Calculated properties

## corundum-type gallium oxide, As at the Ga position, charge +2, no free-carrier scattering, 1e20 defects/cm³, averaged over directions
HSE06 (partly with r2SCAN force constants) + T-matrix and Boltzmann transport results
remark: the same calculation in r2SCAN missed its lab check on dopants that give free carriers; the defect's scattering is probably a little low
κL at 200 K: 22.5 W/m-K
κL at 400 K: 10.1 W/m-K
κL at 600 K: 6.72 W/m-K

## bixbyite indium oxide (Ia-3), F at an interstitial site, charge -1, no free-carrier scattering, 1e20 defects/cm³
r2SCAN + T-matrix and Boltzmann transport results
remark: this method missed its lab check on dopants that give free carriers; the defect's scattering is probably a little low
κL at 200 K: 20.9 W/m-K
κL at 400 K: 9.22 W/m-K
κL at 600 K: 6.17 W/m-K

## C (Fd-3m), interstitial Mo, neutral, 1e20 defects/cm³
PBEsol (partly with r2SCAN force constants) + T-matrix and Boltzmann transport results
remark: the same calculation in r2SCAN missed its lab check; from a small supercell, whose images affect the defect strongly
κL at 200 K: 639 W/m-K
κL at 400 K: 365 W/m-K
κL at 600 K: 328 W/m-K

## α-germanium, substitutional H, charge -3, H relaxed off the site, like an interstitial beside a vacancy, no free-carrier scattering, 1e20 defects/cm³
HSE06 (partly with r2SCAN force constants) + T-matrix and Boltzmann transport results
remark: the same calculation in r2SCAN missed its lab check on dopants that give free carriers; rough, as its electronic state depends on the k-points; rough, as an atom is too loosely held to be harmonic
κL at 200 K: 33.4 W/m-K
κL at 400 K: 21.5 W/m-K
κL at 600 K: 16.4 W/m-K

## 4H-silicon carbide, Nb at the Si position, 4H polytype, quasi-cubic (k) Si site, charge +1, no free-carrier scattering, 1e20 defects/cm³, averaged over directions
HSE06 (partly with r2SCAN force constants) + T-matrix and Boltzmann transport results
remark: the same calculation in r2SCAN missed its lab check on dopants that give free carriers; the defect's scattering is probably a little low; from a small supercell, whose images affect the defect strongly
κL at 200 K: 277 W/m-K
κL at 400 K: 135 W/m-K
κL at 600 K: 93.4 W/m-K

## cubic boron arsenide (F-43m), Sn at the As position, charge -1, no free-carrier scattering, 1e20 defects/cm³
PBEsol (partly with r2SCAN force constants) + T-matrix and Boltzmann transport results
remark: the same calculation in r2SCAN missed its lab check on dopants that give free carriers
κL at 200 K: 262 W/m-K
κL at 400 K: 160 W/m-K
κL at 600 K: 122 W/m-K

## alpha-alumina, La at the Al position, neutral, La relaxed off the site, 1e20 defects/cm³, averaged over directions
PBEsol (partly with r2SCAN force constants) + T-matrix and Boltzmann transport results
remark: the same calculation in r2SCAN missed its lab check; may not be converged in the phonon mesh
κL at 200 K: 38.1 W/m-K
κL at 400 K: 18.8 W/m-K
κL at 600 K: 13.1 W/m-K

## cubic boron nitride, Mg at the B position, charge +1, 2 unpaired electrons, no free-carrier scattering, 1e20 defects/cm³
PBEsol (partly with r2SCAN force constants) + T-matrix and Boltzmann transport results
remark: the same calculation in r2SCAN missed its lab check on dopants that give free carriers; the defect's scattering is probably a little low; leaves out scattering by the defect's spin or reorientation; rough, as its spin state depends on the k-points
κL at 200 K: 631 W/m-K
κL at 400 K: 309 W/m-K
κL at 600 K: 254 W/m-K

## silicon-I, substitutional vanadium, charge -1, 2 unpaired electrons, no free-carrier scattering, 1e20 defects/cm³
HSE06 (partly with r2SCAN force constants) + T-matrix and Boltzmann transport results
remark: the same calculation in r2SCAN missed its lab check on dopants that give free carriers; leaves out scattering by the defect's spin or reorientation; from a small supercell, whose images affect the defect strongly
κL at 200 K: 129 W/m-K
κL at 400 K: 67.8 W/m-K
κL at 600 K: 47.3 W/m-K

## wurtzite aluminum nitride, Cl at an interstitial site, charge +1, no free-carrier scattering, 1e20 defects/cm³, averaged over directions
r2SCAN + T-matrix and Boltzmann transport results
remark: this method missed its lab check on dopants that give free carriers; the defect's scattering is probably a little low
κL at 200 K: 200 W/m-K
κL at 400 K: 108 W/m-K
κL at 600 K: 77.9 W/m-K

## beta-silicon nitride, Pt at the Si position, charge -4, Pt relaxed off the site, no free-carrier scattering, 1e20 defects/cm³, averaged over directions
HSE06 (partly with r2SCAN force constants) + T-matrix and Boltzmann transport results
remark: the same calculation in r2SCAN missed its lab check on dopants that give free carriers; the defect's scattering is probably a little low; this method makes the pure crystal's conductivity far too high
κL at 200 K: 52.4 W/m-K
κL at 400 K: 37.6 W/m-K
κL at 600 K: 30.5 W/m-K

## zinc-blende gallium arsenide (F-43m), Mg at an interstitial site, charge +2, no free-carrier scattering, 1e20 defects/cm³
r2SCAN + T-matrix and Boltzmann transport results
remark: this method missed its lab check on dopants that give free carriers; the defect's scattering is probably a little low
κL at 200 K: 43.9 W/m-K
κL at 400 K: 23.0 W/m-K
κL at 600 K: 15.6 W/m-K

## magnesium oxide (Fm-3m), C at the O position, neutral, 2 unpaired electrons, 1e20 defects/cm³
HSE06 (partly with r2SCAN force constants) + T-matrix and Boltzmann transport results
remark: the same calculation in r2SCAN missed its lab check; leaves out scattering by the defect's spin or reorientation; the change in the bonds probably reaches beyond the atoms calculated
κL at 200 K: 69.5 W/m-K
κL at 400 K: 34.5 W/m-K
κL at 600 K: 22.3 W/m-K

## zinc-blende indium arsenide (F-43m), Si at the As position, charge -1, no free-carrier scattering, 1e20 defects/cm³
PBEsol (partly with r2SCAN force constants) + T-matrix and Boltzmann transport results
remark: the same calculation in r2SCAN missed its lab check on dopants that give free carriers; the defect's scattering is probably a little low; the host's gap nearly or wholly closes in this functional
κL at 200 K: 27.8 W/m-K
κL at 400 K: 12.5 W/m-K
κL at 600 K: 7.67 W/m-K

## zinc-blende indium phosphide (F-43m), B at an interstitial site, charge +1, no free-carrier scattering, 1e20 defects/cm³
PBEsol (partly with r2SCAN force constants) + T-matrix and Boltzmann transport results
remark: the same calculation in r2SCAN missed its lab check on dopants that give free carriers; the defect's scattering is probably a little low
κL at 200 K: 24.3 W/m-K
κL at 400 K: 13.5 W/m-K
κL at 600 K: 9.31 W/m-K

## zinc-blende boron phosphide (F-43m), In at the B position, neutral, 1e20 defects/cm³
PBEsol (partly with r2SCAN force constants) + T-matrix and Boltzmann transport results
remark: the same calculation in r2SCAN missed its lab check; from a small supercell, whose images affect the defect strongly
κL at 200 K: 196 W/m-K
κL at 400 K: 111 W/m-K
κL at 600 K: 83.6 W/m-K

## indium gallium zinc oxide (R3m), Ga vacancy, ordered model, charge -3, no free-carrier scattering, 1e20 defects/cm³, averaged over directions
r2SCAN + T-matrix and Boltzmann transport results
remark: this method missed its lab check on dopants that give free carriers; the defect's scattering is probably a little low; the real, disordered material conducts heat much less well; a lower structure may have been missed; this charge state may not be the stable one
κL at 200 K: 25.8 W/m-K
κL at 400 K: 13.0 W/m-K
κL at 600 K: 8.91 W/m-K

## wurtzite ZnO (P63mc), Be on Zn's site, neutral, 1e20 defects/cm³, averaged over directions
HSE06 (partly with r2SCAN force constants) + T-matrix and Boltzmann transport results
remark: the same calculation in r2SCAN missed its lab check
κL at 200 K: 69.7 W/m-K
κL at 400 K: 31.9 W/m-K
κL at 600 K: 19.9 W/m-K

## gallium antimonide-I, Al at the Ga position, neutral, 1e20 defects/cm³
HSE06 (partly with r2SCAN force constants) + T-matrix and Boltzmann transport results
remark: the same calculation in r2SCAN missed its lab check
κL at 200 K: 56.3 W/m-K
κL at 400 K: 26.9 W/m-K
κL at 600 K: 16.9 W/m-K

## zinc-blende GaP (F-43m), Ta on Ga's site, neutral, 2 unpaired electrons, 1e20 defects/cm³
r2SCAN + T-matrix and Boltzmann transport results
remark: this method missed its lab check; leaves out scattering by the defect's spin or reorientation
κL at 200 K: 51.6 W/m-K
κL at 400 K: 28.9 W/m-K
κL at 600 K: 20.8 W/m-K

## zinc-blende AlP (F-43m), Ta on Al's site, neutral, 2 unpaired electrons, 1e20 defects/cm³
r2SCAN + T-matrix and Boltzmann transport results
remark: this method missed its lab check; leaves out scattering by the defect's spin or reorientation
κL at 200 K: 50.6 W/m-K
κL at 400 K: 31.8 W/m-K
κL at 600 K: 23.2 W/m-K

## zinc-blende aluminum antimonide, Sn at the Sb position, charge -1, no free-carrier scattering, 1e20 defects/cm³
HSE06 (partly with r2SCAN force constants) + T-matrix and Boltzmann transport results
remark: the same calculation in r2SCAN missed its lab check on dopants that give free carriers; the defect's scattering is probably a little low; the change in the bonds probably reaches beyond the atoms calculated
κL at 200 K: 84.7 W/m-K
κL at 400 K: 41.0 W/m-K
κL at 600 K: 25.5 W/m-K

## wurtzite GaN (P63mc), B on Ga's site, neutral, 1e20 defects/cm³, averaged over directions
r2SCAN + T-matrix and Boltzmann transport results
remark: this method missed its lab check
κL at 200 K: 240 W/m-K
κL at 400 K: 115 W/m-K
κL at 600 K: 78.1 W/m-K

## wurtzite beryllium oxide (P63mc), B at the Be position, charge +1, no free-carrier scattering, 1e20 defects/cm³, averaged over directions
HSE06 (partly with r2SCAN force constants) + T-matrix and Boltzmann transport results
remark: the same calculation in r2SCAN missed its lab check on dopants that give free carriers; the defect's scattering is probably a little low
κL at 200 K: 504 W/m-K
κL at 400 K: 196 W/m-K
κL at 600 K: 126 W/m-K